Simulation summary

Crystal  Case  Theory  Remark  Result
hydroxylated (-111) surface of monoclinic ZrO2, with 4.5 bridging OH groups per nm²  reaction O-H* + Si(nPr)(OMe)3 → O-Si(nPr)(OMe)2* + MeOH (Si(nPr)(OMe)3 = trimethoxy(propyl)silane), slab cell with a surface area of 1.33 nm²  r2SCAN+rVV10  -  Bader charge of the reacting H atom at the transition state 0.64 e; Bader charge of the reacting Si atom at the transition state 3.21 e
hydroxylated monoclinic HfO2(-111) with 2.3 terminal and 2.3 bridging OH/nm²  reaction O-H* + HfCp(NMe2)3 → O-Hf(NMe2)3* + CpH (first ligand exchange), lateral cell area of 1.31 nm²  r2SCAN+rVV10  -  Bader charge of the reacting H atom at the transition state 0.37 e; Bader charge of the reacting Hf atom at the transition state 2.49 e
β-Si3N4(0001) substrate with reactive-site densities of 6.0 NH2/nm² and 6.0 NH/nm²  reaction N-H* + Zr(NMe2)4 → N-Zr(NMe2)3* + HNMe2 (first ligand exchange), lateral cell area of 1.50 nm²  r2SCAN+rVV10  -  Bader charge of the reacting H atom at the transition state 0.49 e; Bader charge of the reacting Zr atom at the transition state 2.39 e
bare Pt(111)  reaction BuPO3H2 → O2P(OH)Bu* + H* (by O-H scission; BuPO3H2 = butylphosphonic acid), 1.07 nm² cell  r2SCAN+rVV10  its electronic state is in doubt  Bader charge of the reacting H atom at the transition state 0.28 e
a-Ta2O5 slab with 4.7 surface OH per nm²  reaction O-H* + Hf(MeCp)2Me(OMe) → O-Hf(MeCp)2Me* + MeOH (Hf(MeCp)2Me(OMe) = methoxo(methyl)bis(methylcyclopentadienyl)hafnium), slab cell with a surface area of 1.27 nm²  r2SCAN+rVV10  one patch of a glass that a learned potential made; the slab has a lower form  Bader charge of the reacting H atom at the transition state 0.66 e; Bader charge of the reacting Hf atom at the transition state 2.25 e
clean (110) facet of Mo  reaction [C6H5N]H* + SiH3(NiPr2) → [C6H5N]SiH3* + HNiPr2 (SiH3(NiPr2) = (diisopropylamino)silane) at a full inhibitor layer of aniline (bound by aniline → C6H6N* + ½ H2; 2.6 per nm²), slab cell with a surface area of 1.54 nm²  r2SCAN+rVV10  an unconfirmed saddle  Bader charge of the reacting H atom at the transition state 0.43 e; Bader charge of the reacting Si atom at the transition state 2.79 e
otherwise H-covered GaN(0001), strained by +3.0% in its plane  reaction NH2* + H* → NH3(g) (recombinative desorption) at two neighbouring top atoms (Ga-NH2 and Ga-H), H on three top atoms in four, 1.11 nm² cell  r2SCAN+rVV10  -  Bader charge of the reacting H atom at the transition state 0.09 e; Bader charge of the reacting N atom at the transition state -1.20 e
Co native oxide surface model: wurtzite CoO(0001), 5.7 OH/nm², all bridging  reaction O-H* + Hf(OiPr)4 → O-Hf(OiPr)3* + iPrOH (Hf(OiPr)4 = tetraisopropoxohafnium), slab cell with a surface area of 1.40 nm²  r2SCAN+rVV10  -  Bader charge of the reacting H atom at the transition state 0.62 e; Bader charge of the reacting Hf atom at the transition state 2.72 e
bare Ru(0001)  reaction triazole → C2H2N3* + H* (by N-H scission; triazole = 1,2,4-triazole), 1.01 nm² cell  r2SCAN+rVV10  -  Bader charge of the reacting H atom at the transition state 0.21 e
a-TiO2 slab with 4.1 surface OH per nm²  reaction O-H* + HfCl4 → O-HfCl3* + HCl at a full inhibitor layer of aniline (bound by aniline + OH* → C6H6N* + H2O; 2.7 per nm²), less one molecule per cell,, slab cell with a surface area of 1.46 nm²  r2SCAN+rVV10  one patch of a glass that a learned potential made  Bader charge of the reacting H atom at the transition state 0.37 e; Bader charge of the reacting Hf atom at the transition state 2.54 e; Bader charge of the reacting Cl atom at the transition state -0.40 e
a-SiO2 slab with 4.1 surface OH per nm²  reaction O-H* + MoO2Cl2 → O-MoO2Cl* + HCl at a full inhibitor layer of acetylacetone (enol) (bound by Hacac → C5H7O2* + H*; 0.7 per nm²), slab cell with a surface area of 1.45 nm²  r2SCAN+rVV10  one patch of a glass that a learned potential made; the slab has a lower form  Bader charge of the reacting H atom at the transition state 0.50 e; Bader charge of the reacting Mo atom at the transition state 2.62 e; Bader charge of the reacting Cl atom at the transition state -0.54 e
bare NiO(100) surface  etch step *OH + *OH → *O + H2O(g) (H2O forming from OH and a neighbouring OH; once the site has reacted with 2 HCl), A = 1.38 nm² per surface cell  r2SCAN+rVV10  no Hubbard U  Bader charge of the reacting H atom at the transition state 0.62 e
bare MgO(100)  etch step *OH + *OH → *O + H2O(g) (H2O forming from OH and a neighbouring OH; once the site has reacted with 2 HBr), 1.41 nm² cell  r2SCAN+rVV10  the saddle covers only a later part of the step; charges from the smooth valence density  Bader charge of the reacting H atom at the transition state 0.63 e
otherwise H-terminated GaN(0001) with one In atom substituted at the nearest equivalent top-layer site not bonded to the reaction site  reaction NH2* + H* → NH3(g) (recombinative desorption) at two neighbouring top atoms (Ga-NH2 and Ga-H), θ_H = 0.75 ML, cell area 1.05 nm²  r2SCAN+rVV10  -  Bader charge of the reacting H atom at the transition state 0.12 e; Bader charge of the reacting N atom at the transition state -1.21 e
amorphous Al2O3 with 7.2 OH per nm²  reaction [C6H5N]H* + Hf(NMe2)4 → [C6H5N]Hf(NMe2)3* + HNMe2 (Hf(NMe2)4 = tetrakis(dimethylamido)hafnium) at a full inhibitor layer of aniline (bound by aniline + OH* → C6H6N* + H2O; 4.5 per nm²), less one molecule per cell,, 1.11 nm² cell  r2SCAN+rVV10  one patch of a glass that a learned potential made; the slab has a lower form  Bader charge of the reacting H atom at the transition state 0.45 e; Bader charge of the reacting Hf atom at the transition state 2.43 e
hydroxylated rutile SnO2 (110) surface with terminal and bridging OH densities of 4.7 and 4.7 nm⁻² respectively  reaction O-H* + InCl3 → O-InCl2* + HCl (first ligand exchange), lateral cell area of 1.29 nm²  r2SCAN+rVV10  other bonds change too; sensitive to the slab's thickness  Bader charge of the reacting H atom at the transition state 0.48 e; Bader charge of the reacting In atom at the transition state 1.80 e; Bader charge of the reacting Cl atom at the transition state -0.49 e